[RPBE] tantalum impurity diffusion along the Σ7 [-111](321) STGB of FCC rhodium (remark: the same calculation in r2SCAN missed its lab check): energy change on segregation from the lowest-energy site in bulk Rh (negative if energetically favourable) = -0.05 eV